When Zr3Sn (Pm-3m) is calculated with r2SCAN, the electronic density of states near the Fermi level (within about 0.2 eV) is 1.079 states/eV per atom and the Fermi velocity averaged over the Fermi surface is 3.083 10⁵ m/s.

When the AlZn$_{3}$ (11-20) surface (R-3m) (8.4 Å film) is calculated with PBEsol, the electronic density of states near the Fermi level (within about 0.2 eV) is 0.297 states/eV per atom.

When the InMgCa (10-10) surface (P-62m) (20.7 Å film) is calculated with vdW-DF2 (remark: doubtful), the electronic density of states near the Fermi level (within about 0.2 eV) is 0.621 states/eV per atom.

When TaTi$_{2}$Ge (P4/mmm) is calculated with PBEsol, the electronic density of states near the Fermi level (within about 0.2 eV) is 0.792 states/eV per atom, the Fermi velocity averaged over the Fermi surface is 2.995 10⁵ m/s, the polycrystalline shear modulus in the Voigt-Reuss-Hill approximation is 56.74 GPa, the Young's modulus (Voigt–Reuss–Hill average) is 151.5 GPa, the elastic stiffness coefficient c$_{11}$ is 192.6 GPa and the elastic stiffness coefficient c$_{12}$ is 155.9 GPa.

We ran r2SCAN on the Ga$_{2}$CuPtCa (100) surface (I-4m2) (6.2 Å film) and found that its electronic density of states near the Fermi level (within about 0.2 eV) is 0.458 states/eV per atom.

When the Al$_{2}$AgNi (110) surface (P4/mmm) (10.2 Å film) is calculated with PBEsol (remark: doubtful), the electronic density of states near the Fermi level (within about 0.2 eV) is 0.338 states/eV per atom.

We ran BEEF-vdW on the hcp Ag (10-11) surface (8.8 Å film) and found that its electronic density of states near the Fermi level (within about 0.2 eV) is 0.288 states/eV per atom.

When CaPdAs2 (Cmcm) is calculated with MS-B86bl, the electronic density of states near the Fermi level (within about 0.2 eV) is 0.335 states/eV per atom.

We ran r²SCAN+D3(BJ) on In$_{3}$Hf$_{5}$ (P4/mmm) and found that its electronic density of states near the Fermi level (within about 0.2 eV) is 0.775 states/eV per atom.

We ran vdW-DF2 on Ru$_{2}$ZrSi$_{2}$ (I4/mmm) and found that its electronic density of states near the Fermi level (within about 0.2 eV) is 0.396 states/eV per atom.

When the Nb$_{3}$Ta$_{5}$ (110) surface (P4/mmm) (11.6 Å film) is calculated with BEEF-vdW, the electronic density of states near the Fermi level (within about 0.2 eV) is 1.365 states/eV per atom.

We ran WC on the B2 GaRh (110) surface (Pm-3m) (6.4 Å film) and found that its electronic density of states near the Fermi level (within about 0.2 eV) is 0.525 states/eV per atom.

When the NiPt$_{3}$ (11-20) surface (R-3m) (4.1 Å film) is calculated with HSE03, the electronic density of states near the Fermi level (within about 0.2 eV) is 0.343 states/eV per atom, the spin polarization around the Fermi energy is -30.68 % and the largest atomic spin magnetic moment is 1.383 μ_B.

When Pd$_{2}$HfSr (P4/mmm) is calculated with HSE06, the electronic density of states near the Fermi level (within about 0.2 eV) is 0.481 states/eV per atom and the Fermi velocity averaged over the Fermi surface is 5.597 10⁵ m/s.

We ran LDA on Ga$_{2}$Zn$_{2}$Mn$_{3}$ (C2/m) and found that its electronic density of states near the Fermi level (within about 0.2 eV) is 0.643 states/eV per atom, its spin polarization around the Fermi energy is -38.01 % and its largest atomic spin magnetic moment is 3.028 μ_B.

We ran r2SCAN on the Mo$_{2}$V (001) surface (I4/mmm) (9.2 Å film) and found that its electronic density of states near the Fermi level (within about 0.2 eV) is 1.545 states/eV per atom.

We ran PBEsol on LaSrGe$_{4}$ (I-4m2) and found that its electronic density of states near the Fermi level (within about 0.2 eV) is 0.411 states/eV per atom.

We ran r2SCAN on the Zn$_{2}$ZrMg (110) surface (Fm-3m) (16.1 Å film) and found that its electronic density of states near the Fermi level (within about 0.2 eV) is 0.400 states/eV per atom.

When a (110)-oriented film of Zr$_{5}$NO$_{2}$ (about 10 Å thick (on the ordered crystal's own axes)) is calculated with HSE06, the electronic density of states near the Fermi level (within about 0.2 eV) is 0.452 states/eV per atom.

When the (010) surface of Ag3SF2 (Immm) (9.8 Å film) is calculated with r²SCAN+SOC, the electronic density of states near the Fermi level (within about 0.2 eV) is 0.272 states/eV per atom.

When the InPd$_{7}$ (100) surface (I4/mmm) (9.8 Å film) is calculated with vdW-DF-cx, the electronic density of states near the Fermi level (within about 0.2 eV) is 1.306 states/eV per atom.

When the Sn$_{5}$NiY$_{3}$ (10-10) surface (P-62m) (13.3 Å film) is calculated with HSE06, the electronic density of states near the Fermi level (within about 0.2 eV) is 0.377 states/eV per atom.

When the SnIr$_{2}$Sr$_{2}$ (100) surface (C2/c) (9.9 Å film) is calculated with MS0, the electronic density of states near the Fermi level (within about 0.2 eV) is 0.845 states/eV per atom.

When the (10-10) surface of Hf3Ir2RhAl3 (P-62m) (18.6 Å film) is calculated with HSE06, the electronic density of states near the Fermi level (within about 0.2 eV) is 0.472 states/eV per atom.